{"formula": "Na2AlH5", "sg": "#123", "case": "(110) biaxial strain, ε = +1.2%", "xc": "PBEsol", "mean electron mass [m_e]": 0.43}
{"formula": "SrMoS4", "sg": "I41/amd", "case": "+3% biaxial strain in the (001) plane", "xc": "HSE06", "mean electron mass [m_e]": 0.63}
{"formula": "CdBr3", "sg": "C2", "xc": "PBEsol", "mean electron mass [m_e]": 0.84}
{"formula": "Na3Sr3Sb2Bi", "sg": "P-62m", "xc": "rVV10+U+SOC", "mean electron mass [m_e]": 0.08}
{"formula": "C6H4ClNO", "sg": "#4", "case": "0.5 GPa", "xc": "LDA", "mean electron mass [m_e]": 5.35}
{"formula": "ZrSnSi2O8", "sg": "#82", "case": "(001) biaxial strain, ε = +3%", "xc": "MS-B86bl", "mean electron mass [m_e]": 0.45}
{"formula": "C18H4Cl4As4S4", "sg": "#2", "case": "-3% uniaxial deformation along [001]", "xc": "r2SCAN+D3(BJ)", "mean electron mass [m_e]": 2.17}
{"formula": "Ba2BiAsO6", "sg": "#225", "xc": "LDA", "mean electron mass [m_e]": 0.30}
{"formula": "cadmium(II) selenide", "sg": "#160", "xc": "PBEsol", "mean electron mass [m_e]": 0.05, "lab value": "CdSe (wurtzite, P63mc): electron mass 0.13 m_e (300 K)"}
{"formula": "Rb3CoH6", "sg": "Fm-3m", "xc": "LDA", "mean electron mass [m_e]": 0.67}
{"formula": "Cd6S2SeTe3", "sg": "#8", "case": "(001) biaxial strain, ε = +1%", "xc": "AM05", "mean electron mass [m_e]": 0.07}
{"formula": "barium hexafluorostannate", "sg": "#225", "case": "(111) biaxial strain, ε = -1.6%", "xc": "r2SCAN", "mean electron mass [m_e]": 0.73}